## hydroxylated α-Al2O3 (0001) facet with bridge-bonded OH at a surface concentration of 15.3/nm², Al atom (bonded to H and 2 C, and to O of the surface) of intact adsorbed AlHMe2, surface coverage 0.73 nm⁻²
PBEsol ΔSCF on r2SCAN+rVV10 geometries results
remark: not checked against measurements
core-level Al 2p3/2 binding-energy shift (relative to Al bonded to H and 2 C in gaseous AlHMe2): -2.77 eV